Calculated properties

HSE06 ΔSCF on r²SCAN+rVV10 geometries predicts that a surface Al atom (bonded to 3 O, and to C of the adsorbate; 0.5 Å above the adsorbate-free surface's top heavy atom; one of 2 alike) beside intact adsorbed MgCp2 on bare alpha-Al<sub>2</sub>O<sub>3</sub> (0001) (θ = 0.73 nm⁻²) (remark: its lab check passed, but had no case like this; partly dissociated, with a bond stretched by over 18%) has a core-level Al 2p3/2 binding-energy shift (relative to the substrate's own line) of -0.57 eV.